* VSn2PtS7Te (Cm): rMGGAC magnetic moment 0.12 μB/atom
* Ca2In2S5 (P-3m1), nanosheet, 2 layers: mTASK electron effective mass 0.26 m_e